crystal; symmetry; case; functional; remark; result
3C-silicon carbide; -; substitutional Cl impurity at the C site, charge state +3, free-carrier scattering neglected, defect concentration 1 × 10²⁰ cm⁻³; r2SCAN + T-matrix and Boltzmann transport; "this method missed its lab check on dopants that give free carriers; the defect's scattering is probably a little low; may not be converged in the phonon mesh"; κ_lat at 300 K with the defect modeled as a pure force-constant perturbation 297 W/m·K
w-aluminum nitride; -; Ni interstitial, neutral defects, 1 × 10²⁰ cm⁻³, directionally averaged; r2SCAN + T-matrix and Boltzmann transport; this method missed its lab check; "k_L (T = 300 K, boundary scattering length 20 nm) 28.3 W/m·K; k_L (T = 300 K, boundary scattering length 100 nm) 58.1 W/m·K; k_L (T = 300 K, boundary scattering length 1000 nm) 95.1 W/m·K"
monoclinic HfO2; P21/c; H on O's site, threefold O site, charge -1, H relaxed off the site, no free-carrier scattering, 1e20 defects/cm³, averaged over directions; PBEsol (partly with r2SCAN force constants) + T-matrix and Boltzmann transport; "the same calculation in r2SCAN missed its lab check on dopants that give free carriers; the defect's scattering is probably a little low; the change in the bonds probably reaches beyond the atoms calculated; the host's anharmonic force constants fit less well than usual; rough, as an atom is too loosely held to be harmonic"; "k_L (T = 300 K, boundary scattering length 20 nm) 4.56 W/m·K; k_L (T = 300 K, boundary scattering length 100 nm) 6.61 W/m·K; k_L (T = 300 K, boundary scattering length 1000 nm) 8.97 W/m·K"
cassiterite (stannic oxide); -; substitutional Sb impurity at the Sn site, charge state +1, free-carrier scattering neglected, defect concentration 1 × 10²⁰ cm⁻³, directionally averaged; r2SCAN + T-matrix and Boltzmann transport; this method missed its lab check on dopants that give free carriers; κ_lat at 300 K with the defects modeled as pure mass disorder 47.1 W/m·K